Calculated properties

InAs on In2AsSb (ε = +1.5%) with cation-first stacking was studied in VASP (PBE) (remark: positive if it keeps its carrier in the second material), where its valence band offset equals 0.132 eV and its ΔEc equals -0.204 eV.

Ge7Sn on Ge (ε = −1.2%) was studied in VASP (PBE) (remark: positive if it keeps its carrier in the second material), where its valence band offset equals -0.218 eV and its ΔEc equals -0.277 eV.

Within our DFT code (LDA), ZnTe on GaInSb2 (ε = +0.25%) with cation-first stacking (remark: positive if it keeps its carrier in the second material) is found to have a valence band offset of 0.698 eV and a ΔEc of 0.550 eV.

the anion-first AlGaAs2-on-GaAs heterojunction at a strain of +0% was studied in VASP (LAK) (remark: positive if it keeps its carrier in the second material), where its valence band offset equals 0.284 eV and its ΔEc equals 0.0989 eV.

Within VASP (PBE), In4P3As on Ga3InAs3Sb (ε = +0.5%) with cation-first stacking (remark: positive if it keeps its carrier in the second material) is found to have a valence band offset of 0.483 eV and a ΔEc of 0.301 eV.

Within HSE06 with PBE spin-orbit shift and PBE potential alignment, the SiGe/Si heterostructure containing Ga–Sb pairs (Si strain +1.5%) (remark: positive if it keeps its carrier in the second material) is found to have a valence band offset of 0.263 eV and a ΔEc of -0.253 eV.

AlAs on GaAs at +0% strain, anion first was studied in VASP (LAK) (remark: positive if it keeps its carrier in the second material), where its valence band offset equals 0.556 eV and its ΔEc equals 0.127 eV.

Within HSE06 with PBE spin-orbit shift and PBE potential alignment, MgZn2CdSe4 on Ga3InAs4 (ε = +0.826%) with cation-first stacking (remark: positive if it keeps its carrier in the second material) is found to have a valence band offset of 1.53 eV and a ΔEc of 0.0116 eV.

the anion-first InP-on-InAs heterojunction at a strain of −2.2% was studied in HSE06 with PBE spin-orbit shift and PBE potential alignment (remark: positive if it keeps its carrier in the second material), where its valence band offset equals 0.418 eV and its ΔEc equals 0.538 eV.

the anion-first Al4As3Sb-on-GaIn3As4 heterojunction at a strain of +0% was studied in VASP (PBE) (remark: positive if it keeps its carrier in the second material), where its valence band offset equals 0.0910 eV and its ΔEc equals 0.650 eV.

AlGa3P4/Si with an anion-terminated interface at +1.2% strain was studied in VASP (LAK) (remark: positive if it keeps its carrier in the second material), where its valence band offset equals 0.155 eV and its ΔEc equals 1.01 eV.

In2PAs on Al3GaSb4 (ε = −1.35%) with cation-first stacking was studied in HSE06 with PBE spin-orbit shift and PBE potential alignment (remark: positive if it keeps its carrier in the second material), where its valence band offset equals 0.459 eV and its ΔEc equals -0.657 eV.